DFT results

| formula | space group | system | functional | remark | result |
|---|---|---|---|---|---|
| molybdenum chromium nitride Mo₃CrN₄ | P6̄m2 | (112̄0) surface, 5.6 Å film | DFT-PBE | doubtful | mean NN distance 2.023 Å; vertical distance between the film's topmost and bottommost nuclei 4.161 Å; minimum interatomic distance 1.927 Å |
| (101̄0)-oriented vanadium hemicarbide surface | P3̄m1 | 7.5 Å film | DFT-PBEsol | - | mean NN distance 1.974 Å; vertical distance between the film's topmost and bottommost nuclei 6.046 Å; minimum interatomic distance 1.936 Å |
| SnTaS₂Se₂ | Pm | isolated sheet, 2 layers | PBE+D3(BJ) | - | mean NN distance 2.529 Å; geometric thickness (center to center of the outermost atoms) 8.990 Å; average interlayer distance d 5.841 Å |
| bismuth scandium nitride BiSc₂N₃ | Immm | (010) surface, 4.8 Å film | DFT-PBE | - | mean NN distance 2.140 Å; vertical distance between the film's topmost and bottommost nuclei 2.723 Å; minimum interatomic distance 2.075 Å |
| (112̄0)-oriented ordered In₀.₅Al₀.₅As₀.₅Sb₀.₅ surface | R3m | 8.8 Å film | DFT-PBE | - | mean NN distance 2.570 Å; vertical distance between the film's topmost and bottommost nuclei 7.228 Å; minimum interatomic distance 2.444 Å |
| (010)-oriented magnesium metavanadate surface | C2/m | 3.5 Å film | DFT-PBEsol | - | mean NN distance 1.722 Å; vertical distance between the film's topmost and bottommost nuclei 2.598 Å; minimum interatomic distance 1.659 Å |
| (112̄0)-oriented AlGa₂P₂As surface | P3m1 | 3.9 Å film | DFT-PBEsol | - | mean NN distance 2.311 Å; vertical distance between the film's topmost and bottommost nuclei 2.633 Å; minimum interatomic distance 2.281 Å |
| (001)-oriented intermetallic Co₃Cu₂ surface | Immm | 12.1 Å film | DFT (LDA) | - | mean NN distance 2.347 Å; vertical distance between the film's topmost and bottommost nuclei 10.62 Å; minimum interatomic distance 2.276 Å |
| β-MgPd3 | Pm-3m | (111) surface, 4.5 Å film | DFT-PBEsol | - | mean NN distance 2.731 Å; vertical distance between the film's topmost and bottommost nuclei 2.265 Å; minimum interatomic distance 2.728 Å |
| ordered MoSe₀.₅S₁.₅ | Cm | isolated sheet, 1 layer | PBE+D3(BJ) | - | mean NN distance 2.421 Å; geometric thickness (center to center of the outermost atoms) 3.294 Å; length of lattice vector a 3.184 Å; unit cell dimension b 5.510 Å |
| (001)-oriented Ta₃Ge₅Si surface | C2 | 6.7 Å film | DFT-PBEsol | - | mean NN distance 2.648 Å; vertical distance between the film's topmost and bottommost nuclei 4.787 Å; minimum interatomic distance 2.538 Å |
| (112̄0)-oriented WSiC₂ surface | P6₃mc | 4.7 Å film | DFT-PBE | - | mean NN distance 1.881 Å; vertical distance between the film's topmost and bottommost nuclei 3.226 Å; minimum interatomic distance 1.823 Å |
| (112̄0)-oriented rhombohedral germanium(II) telluride surface | - | 10.4 Å film | DFT-r2SCAN | - | mean NN distance 2.681 Å; vertical distance between the film's topmost and bottommost nuclei 8.297 Å; minimum interatomic distance 2.607 Å |
| ordered Hf₀.₅Zr₀.₅Se₁.₅Te₀.₅ | P2₁/m | isolated sheet, 1 layer | PBE+D3(BJ) | - | mean NN distance 2.700 Å; geometric thickness (center to center of the outermost atoms) 3.657 Å; length of lattice vector a 3.776 Å; unit cell dimension b 13.12 Å |
| ordered Zr₀.₅Ti₀.₅Se₁.₅Te₀.₅ | Pm | isolated sheet, 2 layers | PBE+D3(BJ) | - | mean NN distance 2.621 Å; geometric thickness (center to center of the outermost atoms) 9.725 Å; average interlayer distance d 6.211 Å |
| rutile (titanium(IV) oxide) | - | (110) surface, 9.7 Å film | DFT-PBEsol | - | mean NN distance 1.886 Å; vertical distance between the film's topmost and bottommost nuclei 8.938 Å; minimum interatomic distance 1.829 Å |
| MnCoSn | P63/mmc | (11-20) surface, 8.6 Å film | DFT-PBEsol | - | mean NN distance 2.518 Å; vertical distance between the film's topmost and bottommost nuclei 7.509 Å; minimum interatomic distance 2.495 Å |
| iron nickel selenide Fe₂NiSe₃ | P2₁/m | isolated sheet, 1 layer | rev-vdW-DF2 | - | mean NN distance 2.288 Å; geometric thickness (center to center of the outermost atoms) 3.151 Å; length of lattice vector a 3.602 Å; unit cell dimension b 10.95 Å |
| AuInSn | I4mm | (110) surface, 7.0 Å film | DFT-PBE | - | mean NN distance 2.902 Å; vertical distance between the film's topmost and bottommost nuclei 5.320 Å; minimum interatomic distance 2.861 Å |
| (101̄0)-oriented intermetallic LiBaBi surface | P6̄2m | 21.8 Å film | DFT-PBE | - | mean NN distance 3.270 Å; vertical distance between the film's topmost and bottommost nuclei 20.66 Å; minimum interatomic distance 3.094 Å |
| titanium disulphide | P3̄m1 | isolated sheet, 3 layers | PBE+D3(BJ) | - | mean NN distance 2.412 Å; geometric thickness (center to center of the outermost atoms) 14.02 Å; average interlayer distance d 5.574 Å |
| (112̄0)-oriented intermetallic Ti₄CrFe₂Ni surface | R3m | 6.3 Å film | DFT-PBE | doubtful | mean NN distance 2.478 Å; vertical distance between the film's topmost and bottommost nuclei 4.256 Å; minimum interatomic distance 2.396 Å |
| (112̄0)-oriented delafossite CoPdO₂ surface | R3̄m | 4.3 Å film | DFT-PBE | - | mean NN distance 1.879 Å; vertical distance between the film's topmost and bottommost nuclei 2.802 Å; minimum interatomic distance 1.834 Å |
| (010)-oriented marcasite-type ruthenium ditelluride surface | Pnnm | 9.6 Å film | DFT-PBEsol | - | mean NN distance 2.561 Å; vertical distance between the film's topmost and bottommost nuclei 8.178 Å; minimum interatomic distance 2.485 Å |
| vanadium niobium carbide VNbC₂ | R3̄m | (101̄0) surface, 5.3 Å film | DFT-PBE | - | mean NN distance 1.972 Å; vertical distance between the film's topmost and bottommost nuclei 4.244 Å; minimum interatomic distance 1.900 Å |
| (112̄0)-oriented magnesium silicon nitride surface | P3m1 | 9.3 Å film | DFT-PBEsol | - | mean NN distance 1.769 Å; vertical distance between the film's topmost and bottommost nuclei 8.377 Å; minimum interatomic distance 1.632 Å |
| yttrium vanadium silicide YVSi₂ | Pmc2₁ | (110) surface, 9.2 Å film | DFT-PBE | - | mean NN distance 2.521 Å; vertical distance between the film's topmost and bottommost nuclei 8.245 Å; minimum interatomic distance 2.351 Å |
| intermetallic Fe₃Co | - | slab model of the (010) surface, about 8 Å thick ({110} on the underlying cubic axes), with Cu for the outermost Co | DFT-PBE | - | mean NN distance 2.434 Å; geometric thickness (center to center of the outermost atoms) 6.040 Å; substituent–host nearest-neighbor distance in the film 2.484 Å |
| (010)-oriented BaPI surface | Cc | 10.2 Å film | DFT-PBE | doubtful: the cells may differ in a second way, such as a distortion that only some of them made, so their differences needn't come from the stated change | mean NN distance 2.891 Å; vertical distance between the film's topmost and bottommost nuclei 9.187 Å; minimum interatomic distance 2.085 Å |
| intermetallic Fe₃Ni₂ | - | slab model of the (110) surface, about 8 Å thick ({321} on the underlying cubic axes), with Mn for the outermost Fe | DFT-PBEsol | - | mean NN distance 2.359 Å; geometric thickness (center to center of the outermost atoms) 6.783 Å; substituent–host nearest-neighbor distance in the film 2.352 Å |
| tantalum niobium oxide TaNbO₅ | Cm | (010) surface, 7.7 Å film | DFT-PBEsol | - | mean NN distance 1.868 Å; vertical distance between the film's topmost and bottommost nuclei 6.262 Å; minimum interatomic distance 1.833 Å |
| CuTe2Cl | P21/c | sheet, 1 layer | PBE+D3(BJ) | - | mean NN distance 2.435 Å; geometric thickness (center to center of the outermost atoms) 2.905 Å; length of lattice vector a 5.000 Å; unit cell dimension b 8.033 Å |